First-principles data

* 4H-SiC, Ni at the Si position, 4H polytype, hexagonal silicon site, q = -2, 2 unpaired spins: HSE06 (partly with r²SCAN force constants) + T-matrix (remark: not checked against measurements; the defect's scattering is probably a little low; a charged defect's resonance can depend on the cell's size; leaves out scattering by the defect's spin or reorientation; from a small supercell, whose images affect the defect strongly) lowest frequency of resonant phonon scattering, identified from phase shifts, sharp or broad 5.0 THz